First-principles data

HfO4Si (space group #141), niobium atom occupying a silicon lattice site (Nb_Si) / r2SCAN with HSE06 band edges (remark: such peaks were too low in GaN; this method missed its lab check on levels) / Eem (radiative h⁺ capture, initial charge 0): 3.72 eV